Computed values

When the copper-vacancy pair (Cu_{Zn}–V_{O}) in ZnO (charge +2, spin 1/2, about Cs symmetry, nucleus: Zn with 4 O at 1.95 to 1.97 Å, 3.33 Å from the atom with the most spin, mean of 2 alike) is calculated with DD-PBE0 on HSE06 geometries, the ⁶⁷Zn quadrupolar coupling constant CQ is -4.58 MHz and the integrated spin magnetization in the atom's Voronoi volume is 0.000 electrons.
We ran LAK + defect scattering theory on indium replacing titanium in TiSi₂ (Fddd) (a < b < c) (remark: not checked against measurements) and found that its average residual resistivity per at.% over crystal directions, dilute limit is 36.9 μΩ cm per at.%.
We ran transition-state theory on r²SCAN+rVV10 on HfCl4 adsorbed on a full inhibitor layer of acetic acid (bound by AcOH + OH* → C2H3O2* + H2O; 5.7 per nm²) on wurtzite CoO(0001) with 5.7 bridging OH per nm² (a model of native cobalt oxide) (1.40 nm² periodic slab model) (remark: not checked against measurements; with estimated vibrations) and found that its log10(k_des/s⁻¹) for molecular desorption at 150 °C is 12.2.
We ran PBEsol + dilute-defect thermodynamics on Al₂Sc (Fd3̄m) (0.2 at.% Al-rich) (remark: the same calculation in r2SCAN missed its lab check on diffusion in compounds; a lower path may exist) and found that its total effective activation energy Q for diffusion by Al_i at 300 °C, sum of interstitial formation and migration terms is 3.32 eV and its total effective activation energy Q for diffusion by Sc_i at 300 °C, sum of interstitial formation and migration terms is 5.84 eV.
When the etch step (*N)2TiF2 + HF(g) → (*N)TiF3 + *NH (HF breaking the Ti-N back bond; once the site has reacted with 1 HF; Ti in place of the reacting Si atom; the site also has a dative bond to *NH2) on β-Si₃N₄(0001) slab capped with 6.0 NH₂/nm² and 6.0 NH/nm² (lateral cell size: 1.50 nm²) is calculated with RPBE//r²SCAN+rVV10 (remark: not checked against measurements; other bonds change too), the ΔEr for the best of the sites examined (separated reactants to product) is -1.41 eV.
When a surface O atom (bonded to Si, and to Hf of the adsorbate; 0.3 Å below the adsorbate-free surface's top heavy atom) beside the adsorbed product of the step O-H* + Hf(NEt2)4 → O-Hf(NEt2)3* + HNEt2 on (101) surface of α-cristobalite SiO₂ with a single-silanol density of 4.9 nm⁻² (surface coverage 0.61 nm⁻²) is calculated with PBEsol ΔSCF on r²SCAN+rVV10 geometries (remark: its lab check passed, but had no case like this; the product may have lower forms), the binding energy Eb of the oxygen 1s level with respect to the vacuum level of the surface without adsorbates (calibrated to one measured line) is 536.28 eV and the O 1s BE shift from the substrate signal is -1.66 eV.
When tetrakis(dimethylamido)titanium adsorbed on a full inhibitor layer of acetic acid (bound by AcOH → C2H3O2* + ½ H2; 7.6 per nm²), less one molecule per cell, on bare Ru(0001) (1.57 nm² cell) is calculated with rev-vdW-DF2//r²SCAN+rVV10 (remark: not checked against measurements), the E_ads of the molecule (negative = bound) is -0.49 eV.
We ran PBE0-D3(BJ)//ωB97X-D3(BJ) on the gas-phase dissociative electron attachment e⁻ + Ta(NtBu)H2 → TaH2⁻ + NtBu (remark: not checked against measurements; a ground state's spin is unsure) and found that its thermodynamic threshold energy at 0 K is 5.44 eV.
We ran rev-vdW-DF2 on an ordered monolayer of the carboxylic acid C12H24O2 (R-COOH → RCOO* + H*, R = undecyl, H* on a surface anion) on alpha-phase Al₂O₃ with a clean exposed (0001) plane (grafting density 3.41 molecules/nm², 2 per simulation cell) (remark: this kind of calculation missed its lab check; such changes were mostly too negative) and found that its ΔΦ (vacuum level shift, no band bending) is -0.92 eV.
When the reaction Si-C + CH3OH → Si-OCH3 + H-C of one molecule with one Si-C bond in hydrogenated amorphous SiCN with 39 atomic percent hydrogen (simulated as Si₃₆N₂₂C₂₈H₅₄) (a single typical 1.87 Å bond between the attacked Si (bound to 1 N, 3 C) and the leaving C (bound to 2 H, 2 Si, angles to the bond 105°, 113°, 117°)) is calculated with r²SCAN+rVV10 (remark: not checked against measurements; the glass is a bond-switching model), the energy of the pre-reaction complex relative to the gas-phase molecule and the bare glass is -0.53 eV.
When an In atom (bonded to 6 O; 3.67 Å from the defect) at interstitial H (charge -1; as H on metal; nearest metals In at 1.9 Å, Zn at 2.1 Å, Ga at 2.1 Å, Zn at 2.3 Å and In at 3.1 Å) in amorphous-phase InGaZnO₄ is calculated with DFT-r2SCAN (remark: not checked against measurements; a learned potential made the glass; usually not the lowest form at this charge; without the cell's charged background, about 0.2 eV higher per unit of positive charge; with the core hole its sign may differ), the initial-state ΔBE(In 1s) vs. the In mean in the defect-free film is -0.22 eV and the In 1s BE shift (initial state only, same atom, defective minus pristine) is -0.09 eV.
We ran PBEsol on r²SCAN+rVV10 geometries on an unsupported 8-cation-layer (101) slab cleaved from ferroelectric o-HfO₂ (Pca21) (P along c, 1 Cl⁻ added to the P+ surface and 1 H⁺ to the P− surface per 36 Å²) (remark: not checked against measurements; sensitive to the arrangement of H) and found that its E_vac(P+ face) − E_vac(P− face) is 1.30 eV.
When gaseous Zr(NEtMe)3 (name: tris(ethylmethylamido)zirconium) is calculated with ωB97X-D3(BJ), the smallest zirconium–nitrogen internuclear separation (central atom to ligand) is 2.035 Å, the maximum Zr–N distance (central atom to ligand) is 2.058 Å, the N-Zr-N bond angle (min.) is 111 deg and the maximum N-Zr-N angle is 118 deg.
When beryllium replacing carbon in 4H-SiC (charge-state-specific ground-state geometry) is calculated with DD-r²SCAN (remark: the same atoms are lower as another defect; not checked against measurements), the transition level ε(−1/−2) measured from the VBM is 2.49 eV, the pressure coefficient of the (-1/-2) transition level relative to the valence band maximum is 7 meV/GPa and the pressure derivative of the (-1/-2) level depth below the conduction-band minimum is -4 meV/GPa. As measured, SiC (6H, P63mc) has a defect level above the valence band of 600 meV (for Be, 300 to 1000 K, acceptor, second of two levels, Hall data).
We ran transition-state theory on optB88-vdW//r²SCAN+rVV10 on pyridine adsorbed on hydroxylated monoclinic ZrO₂(1̄11) with 4.5 bridging OH nm⁻² (1.33 nm² periodic slab model) (remark: not checked against measurements; includes a rearrangement of the surface) and found that its Arrhenius Ea for molecular desorption at 250 °C is 1.12 eV, its log10(k_des/s⁻¹) for molecular desorption at 150 °C is 3.6, its log10(k_des/s⁻¹) for molecular desorption at 250 °C is 6.2, its log10(k_des/s⁻¹) for molecular desorption at 350 °C is 7.9 and its log10(k_des/s⁻¹) for molecular desorption at 450 °C is 9.1.
We ran rev-vdW-DF2 on the WCl₆* + H* -> WCl₅* + HCl* step on the Si-terminated tetragonal WSi₂(112) slab (remark: this method puts whole depositions too far uphill) and found that its ΔrE for separately adsorbed species is 0.24 eV.